Simulation summary

Formula	Theory	Result
Ga2AsP (100) [P-4m2] [zincblende (110)] on a CuGaS2 (101) [I-42d] substrate	r2SCAN+rVV10 with HSE06 band edges	VBO (Ga2AsP − CuGaS2) 0.420 eV; CBO (Ga2AsP − CuGaS2) -0.00346 eV
KCl (100) [Fm-3m] on a KHgF3 (100) [Pm-3m] substrate	r2SCAN+rVV10 with HSE06 band edges	VBO (KCl − KHgF3) -0.948 eV; CBO (KCl − KHgF3) 3.48 eV